Computed values

| Crystal | Symmetry | Theory | Remark | Result |
|---|---|---|---|---|
| Nb3 Se6 W1 | R3, no. 146 | PET-OMAD-S (machine-learned potential) | doubtful: it relaxed to a cell whose proportions differ from the given one's by over 8% | volume 19.6 Å³/atom |
| Al4 Co1 Cu2 | Cmmm, no. 65 | PET-OMat-S (machine-learned potential) | without LO-TO splitting | highest zone-center phonon 372 cm-1 |